Calculated properties

| Compound | Case | Functional | Interatomic distance between bonded S and H atoms [Å] | Minimum adsorbate–substrate bond length d(S–Cu) [Å] | Longest S–Cu bond length to the surface [Å] | z coordinate relative to the highest non-hydrogen atom of the slab without adsorbate [Å] |
|---|---|---|---|---|---|---|
| clean Cu(111) surface | S atom (bonded to H, and to 3 Cu of the surface) of intact adsorbed SH, surface concentration Γ = 1.14 nm⁻² | r²SCAN+rVV10 | 1.36 | 2.27 | 2.65 | 1.9 |